interstitial O near the interface of amorphous ZrO2 on amorphous Al2O3, 2.7 Å into the amorphous Al2O3 from interface 1, bonded to 1 Al + 1 O at charge +2, bonded to 2 Al + 1 Zr at charge -2 | HISS (remark: one site in one model; a metastable level in HSE06; the same calculation in HSE06 missed its lab check) | ε(+2/+1) − E$_{VBM}$, a-ZrO$_{2}$: 2.03 eV | ε(+1/0) − E$_{VBM}$, a-ZrO$_{2}$: 1.62 eV